At the r2SCAN level, orthorhombic NiNdC2 [No. 38] shows an elastic constant (C11) of 209 GPa, an elastic constant (C12) of 77.3 GPa, an elastic constant (C13) of 85.0 GPa, an elastic constant (C22) of 343 GPa, an elastic constant (C23) of 131 GPa and an elastic constant (C33) of 291 GPa.